Ga3BP4 (space group R3m)
functional: GGA-PBEsol
lowest optical phonon at the zone centre (negative if imaginary): 67.98 cm⁻¹

BeCu2BrCl3 (space group Cm), -2.4% biaxial strain in the (010) plane
functional: r²SCAN
calculated smallest direct gap: 2.560 eV

Pb₃CdSnS₅ (space group R3m, #160), under uniaxial strain of +1% in the [0001] direction, other dimensions fixed
functional: r²SCAN
remark: without LO-TO splitting
highest zone-center phonon frequency: 244 cm-1

Bi3SbSe4Te2 (space group Cm)
functional: HSE06+D3(BJ)
mean electron effective mass: 0.15 m_e

Pb₄CdTe₅ (space group I4/m, #87)
functional: GFN1-xTB (tight binding)
remark: without LO-TO splitting
highest zone-center phonon frequency: 148 cm-1

orthorhombic palladium monosilicide
functional: optB88-vdW
density of states within about 0.2 eV of the Fermi level: 0.281 states/eV per atom

AlInWO₆ (space group P312, #149)
functional: HSE12+SOC
calculated band gap: 4.1 eV

rutile titanium(IV) oxide
functional: r²SCAN
remark: doubtful: two programs disagree under PBEsol
static dielectric constant: 480
experimental value: static permittivity 104 (rutile)

SbO₂At (space group Cmcm, #63), ε_biax = +2% in the (001) plane, all other strains zero
functional: optB86b-vdW
remark: doubtful
density of states within about 0.2 eV of the Fermi level: 0.435 states/eV per atom

BeCu2GeTe4 (space group I-42m)
functional: r²SCAN
density of states within about 0.2 eV of the Fermi level: 0.112 states/eV per atom

Mo₃W₃Pt₂ (space group R32, #155)
functional: EAM (force field)
bulk modulus: 301 GPa

Hf₃C₂N (space group I4/mmm, #139)
functional: r2SCAN+rVV10+SOC
formation energy: -1.5 eV/atom

Ir₄Sb₄Se₃S (space group R3, #146)
functional: optB88-vdW
remark: doubtful: it includes the strain energy of another functional's geometry
formation energy: -0.4 eV/atom

Te2Se (space group P63mc)
functional: rVV10
volume: 31 Å³/atom

In₃AlP₂As₂ (space group P3m1, #156), -1.5% axial strain in the [11̄00] direction
functional: GGA-PBEsol
energy relative to the unstrained cell: 1.517 meV/atom
uniaxial stress, positive in tension: -1.267 GPa

Li₄HF₃ (space group Pm3̄m, #221), +1.5% [110]/[001] shear strain
functional: PET-MAD-S 1.6 (machine-learned potential)
energy relative to the unstrained cell: 0.320 meV/atom
shear stress: 0.882 GPa